Calculated properties

[GGA-PBEsol] Ru Σ7 (0001) twist GB (hcp) with Mg, one solute per 1.33 nm² of boundary area (remark: the same calculation in r2SCAN missed its lab check): segregation energy at the most stable site, relative to a substitutional site in bulk Ru (negative = favorable segregation) = -0.76 eV